Calculated properties

Compound, Symmetry, Case, Functional, Remark, Result
CuAu-ordered GaAlAs2, -, "Ni in an interstitial position (Ni_i), alloy with ordered site occupancies", DFT-HSE06, a lower state may be missing; this method missed its lab check on levels, 0–0 transition energy for electron capture starting from charge state +1 1.16 eV; E_rel (e⁻ capture at q = +1) 0.19 eV; mean energy of the phonons coupled to electron capture by a center of charge +1 31 meV; lower bound on the Huang–Rhys factor S for electron capture in charge state +1 6.2; classical electron capture barrier ΔEb (initial charge +1) 1.23 eV; emission peak energy for radiative electron capture in charge state +1 0.97 eV
MgZnO2, Pmc2_1, "Pt at the Zn position (Pt_Zn), alloy with ordered site occupancies", DD-RSH-CAM, -, "ZPL for capture of a valence-band hole (initial charge state 0) 3.52 eV; relaxation energy E_rel (hole capture, initial charge 0) 1.64 eV; average phonon energy for hole capture in charge state 0 44 meV; lower bound to the Huang-Rhys S factor for hole capture at a centre in charge state 0 37.2; ΔEb (classical, nonradiative hole capture, q = 0) 0.54 eV; peak photon energy emitted if hole capture by the 0 charge state is radiative 1.88 eV"
C, Fd-3m, interstitial Zn, DFT-HSE06, a lower state may be missing; not converged with the cell's size; this method missed its lab check on levels, "ZPL for capture of a valence-band hole (initial charge state -1) 2.68 eV; relaxation energy E_rel (hole capture, initial charge -1) 0.29 eV; average phonon energy for hole capture in charge state -1 78 meV; lower bound to the Huang-Rhys S factor for hole capture at a centre in charge state -1 3.7; ΔEb (classical, nonradiative hole capture, q = -1) 4.96 eV; peak photon energy emitted if hole capture by the -1 charge state is radiative 2.39 eV"
Al7BN8, Cm, "Au at the B position (Au_B), alloy with ordered site occupancies", DD-RSH-CAM, -, 0–0 transition energy for electron capture starting from charge state -1 3.12 eV; E_rel (e⁻ capture at q = -1) 0.71 eV; mean energy of the phonons coupled to electron capture by a center of charge -1 76 meV; lower bound on the Huang–Rhys factor S for electron capture in charge state -1 9.4; classical electron capture barrier ΔEb (initial charge -1) 2.05 eV; emission peak energy for radiative electron capture in charge state -1 2.41 eV
MgZn3Se4, P-43m, "P in an interstitial position (P_i), alloy with ordered site occupancies", DD-RSH-CAM, a lower state may be missing; a charge may not be stable; this method missed its lab check on levels, "ZPL for capture of a valence-band hole (initial charge state 0) 1.98 eV; relaxation energy E_rel (hole capture, initial charge 0) 1.45 eV"
BiSbTe3, P2/m, "Re at the Bi position (Re_Bi), alloy with ordered site occupancies", DFT-HSE06, an unsure finite-size correction; this method missed its lab check on levels, "ZPL for capture of a valence-band hole (initial charge state 0) 0.45 eV; relaxation energy E_rel (hole capture, initial charge 0) 0.09 eV; peak photon energy emitted if hole capture by the 0 charge state is radiative 0.36 eV; FWHM at 300 K of the luminescence from hole capture by a centre of charge 0 0.16 eV"
MgZn7Se8, F-43m, "Sb on Zn's site, an ordered alloy, on the 4b site with 4 Se neighbours at a mean 2.47 Å", DD-RSH-CAM, -, "ZPL for capture of a valence-band hole (initial charge state 0) 2.30 eV; relaxation energy E_rel (hole capture, initial charge 0) 0.61 eV; average phonon energy for hole capture in charge state 0 15 meV; lower bound to the Huang-Rhys S factor for hole capture at a centre in charge state 0 39.9; ΔEb (classical, nonradiative hole capture, q = 0) 1.17 eV; peak photon energy emitted if hole capture by the 0 charge state is radiative 1.69 eV"
HfZrO4, P-1, "Mn in an interstitial position (Mn_i), alloy with ordered site occupancies", DD-RSH-CAM, a lower state may be missing; this method missed its lab check on levels, "ZPL for capture of a valence-band hole (initial charge state +2) 3.35 eV; relaxation energy E_rel (hole capture, initial charge +2) 1.15 eV; peak photon energy emitted if hole capture by the +2 charge state is radiative 2.20 eV; FWHM at 300 K of the luminescence from hole capture by a centre of charge +2 0.69 eV"
InAl3As4, P-43m, "Sn at the As position (Sn_As), alloy with ordered site occupancies", DD-RSH-CAM, this method missed its lab check on levels, 0–0 transition energy for electron capture starting from charge state 0 1.46 eV; E_rel (e⁻ capture at q = 0) 0.28 eV; mean energy of the phonons coupled to electron capture by a center of charge 0 26 meV; lower bound on the Huang–Rhys factor S for electron capture in charge state 0 11.0; classical electron capture barrier ΔEb (initial charge 0) 1.23 eV; emission peak energy for radiative electron capture in charge state 0 1.18 eV